Simulation summary

bixbyite In₂O₃ was studied in PBE, where its lattice constant a equals 10.30 Å, its density equals 6.754 g/cm³ and its mean distance to the nearest neighbour equals 2.170 Å. Experimentally, it has a = 10.118 Å (bcc cubic) and a density of 7.179 g/cm³ (D5_3).
Within PBEsol, In₃AlAs₄ (Cm) (-1.5% (001) biaxial strain) is found to have a lattice constant a of 13.79 Å, a lattice constant b of 4.165 Å, a lattice constant c of 7.397 Å, a density of 5.314 g/cm³, a mean distance to the nearest neighbour of 2.528 Å and a shortest distance from In to its first shell of neighbours of 2.593 Å.
Within PBE, In₂GaAlN₄ (Cm) (+1% (001) biaxial strain) is found to have a lattice constant a of 12.50 Å, a lattice constant b of 3.394 Å, a lattice constant c of 5.849 Å, a density of 5.816 g/cm³, a mean distance to the nearest neighbour of 2.000 Å and a shortest distance from Al to its first shell of neighbours of 1.888 Å.
Within PBE, Cd2ZnTe3 (Cm) is found to have a lattice constant a of 23.77 Å, a lattice constant b of 4.577 Å, a lattice constant c of 7.937 Å, a density of 5.490 g/cm³, a mean distance to the nearest neighbour of 2.756 Å and a β of the conventional cell of 109.4 °.
GeSi₂O₆ (C222) (uniaxially strained by -0.8% along [001]) was studied in PBE, where its lattice constant a equals 5.182 Å, its lattice constant b equals 9.140 Å, its lattice constant c equals 5.653 Å, its density equals 2.788 g/cm³, its mean distance to the nearest neighbour equals 1.637 Å and its shortest distance from O to its first shell of neighbours equals 1.620 Å.
Hf5NbC3N3 (P3m1) (-0.5% biaxial strain in the (0001) plane) was studied in PBE, where its lattice constant a equals 3.217 Å, its lattice constant c equals 15.87 Å, its density equals 12.41 g/cm³, its mean distance to the nearest neighbour equals 2.271 Å, its shortest distance from N to its first shell of neighbours equals 2.277 Å and its longest distance from N to its first shell of neighbours equals 2.308 Å.
α-Ti (+2.4% (0001) biaxial strain) was studied in PBEsol, where its lattice constant a equals 2.966 Å, its lattice constant c equals 4.490 Å, its density equals 4.646 g/cm³, its mean distance to the nearest neighbour equals 2.824 Å, its shortest distance from Ti to its first shell of neighbours equals 2.824 Å and its longest distance from Ti to its first shell of neighbours equals 2.966 Å. Experimentally, unstrained Ti (α, hexagonal, P63/mmc) has a = 2.95 Å and a density of 4.5 g/cm³.
CdMg₂ZnS₃Se (Cm) was studied in r2SCAN, where its lattice constant a equals 8.105 Å, its lattice constant b equals 8.096 Å, its lattice constant c equals 5.675 Å, its density equals 3.582 g/cm³, its mean distance to the nearest neighbour equals 2.419 Å and its β of the conventional cell equals 90.28 °.
Cs₂Pb₂ClBr₅ (Fmm2) (-1.6% (010) biaxial strain) was studied in PBEsol, where its lattice constant a equals 10.99 Å, its lattice constant b equals 11.99 Å, its lattice constant c equals 11.30 Å, its density equals 4.973 g/cm³, its mean distance to the nearest neighbour equals 3.019 Å and its shortest distance from Br to its first shell of neighbours equals 2.934 Å.
Within rev-vdW-DF2, SnSb₂Se₂Te₂ (R3m) is found to have a lattice constant a of 4.237 Å, a lattice constant c of 40.16 Å, a density of 6.187 g/cm³, a mean distance to the nearest neighbour of 2.938 Å, a shortest distance from Se to its first shell of neighbours of 2.842 Å and a longest distance from Se to its first shell of neighbours of 3.239 Å.
Within PBE, Na2AgBi3S6 (C2/m) (+1% biaxial strain in the (001) plane) is found to have a lattice constant a of 21.18 Å, a lattice constant b of 4.094 Å, a lattice constant c of 7.067 Å, a density of 5.601 g/cm³, a mean distance to the nearest neighbour of 2.851 Å and a shortest distance from Na to its first shell of neighbours of 2.900 Å.
Within PBEsol, In₃AsSb₂ (P3m1) is found to have a lattice constant a of 4.512 Å, a lattice constant c of 11.06 Å, a density of 5.646 g/cm³, a mean distance to the nearest neighbour of 2.728 Å, a shortest distance from In to its first shell of neighbours of 2.640 Å and a longest distance from In to its first shell of neighbours of 2.829 Å.